DFT results

an N vacancy with added 2 F near the interface of HfO2 on GaN(0001), 1.5 Å into the GaN from interface 1, the Ga face, (0001), of GaN against HfO2 by HISS (remark: one site in one model; the defect moves or rebonds away from this site; includes a wider rearrangement of the stack; not checked against measurements) -> −ΔE for the capture of 2 free F atoms, with q = +1 before and after capture 8.91 eV, energy gained on binding 2 isolated fluorine atoms, Fermi level at the VBM of GaN 4.96 eV, energy to remove 2 F atoms to the free-atom limit, Fermi level at the GaN midgap 8.91 eV, E_bind (positive = bound) referenced to 2 F atoms in vacuum, EF = EC of GaN 9.06 eV
an O vacancy with added 2 F near the interface of amorphous Al2O3 on β-Ga2O3(-201), 1.1 Å into the β-Ga2O3 from interface 1 by HISS (remark: one site in one model; not checked against measurements) -> −ΔE for the capture of 2 free F atoms, with q = 0 before and after capture 7.59 eV, binding energy (positive if bound) relative to 2 free F atoms (Fermi level at the CBM of β-Ga2O3) 7.59 eV